| formula | space group | functional | remark | formation enthalpy [eV per atom] |
|---|---|---|---|---|
| Pb6STeSe4 | No. 8 | MACE-MPA-0 (machine-learned potential) | - | -0.54 |
| Ba2Cu4Zn5 | No. 12 | r2SCAN+SOC | doubtful: it includes the strain energy of another functional's geometry | -0.09 |
| Ba2Mg2BiSbH2 | No. 11 | GGA-PBEsol | - | -0.71 |
| LaLuCu2O6 | No. 155 | r²SCAN | - | -2.22 |
| Nb4Pd8TlInGa2 | No. 69 | BEEF-vdW | doubtful: it includes the strain energy of another functional's geometry | -0.27 |
| In5As2Sb3 | No. 8 | GGA-PBEsol | - | -0.11 |
| Sc2SiGeO7 | Imma | LAK | doubtful: it includes the strain energy of another functional's geometry | -3.11 |
| Fe3Co3Ga2 | No. 47 | r²SCAN | - | -0.17 |